{"formula": "amorphous multicomponent oxide with In, Ga and Zn cations in a mole ratio of 2:3:1", "case": "Ga atom (neighbours O at 1.84, 1.86, 1.87 and 1.94 Å; H at 1.89 Å; nearest metal In at 3.02 Å; 1.89 Å from the defect) at interstitial H (charge -1; as H on metal; nearest metals Ga at 1.9 Å, Ga at 2.0 Å, In at 2.0 Å, Zn at 2.6 Å and In at 3.3 Å)", "xc": "DFT-r2SCAN", "remark": "such values missed their lab check; a learned potential made the glass; usually not the lowest form at this charge", "quadrupole coupling C_Q of ⁷¹Ga [MHz]": 10.7, "field-gradient asymmetry η": 0.57}
{"formula": "amorphous In-Ga oxide (In:Ga = 1:5)", "case": "Ga atom (bonded to 4 O at 1.85 to 1.89 Å) (the 2nd highest in coupling of 3 such), defect-free, quenched sample 7", "xc": "LAK on r²SCAN geometries", "remark": "such values missed their lab check; a learned potential made the glass", "quadrupole coupling C_Q of ⁷¹Ga [MHz]": 17.0}
{"formula": "Ga₂O₃ (amorphous)", "case": "Ga atom (bonded to 5 O; to 4 O without the defect; 2.70 Å from the defect) at interstitial H (charge -1; as a hydroxyl; nearest metals Ga at 2.5 Å, Ga at 2.5 Å, Ga at 2.7 Å, Ga at 2.9 Å and Ga at 3.1 Å)", "xc": "HSE06 on r²SCAN geometries", "remark": "such values missed their lab check; a learned potential made the glass; metals trap two of the electrons", "quadrupole coupling C_Q of ⁷¹Ga [MHz]": -19.7}
{"formula": "amorphous Ga-Zn oxide (Ga:Zn = 5:1)", "case": "Ga atom (bonded to 5 O; 3.44 Å from the defect) at interstitial H (charge +1; as a hydroxyl; nearest metals Ga at 2.5 Å, Ga at 2.6 Å, Ga at 3.1 Å, Ga at 3.4 Å and Ga at 3.5 Å)", "xc": "HSE06 on r²SCAN geometries", "remark": "such values missed their lab check; a learned potential made the glass", "quadrupole coupling C_Q of ⁷¹Ga [MHz]": 7.2}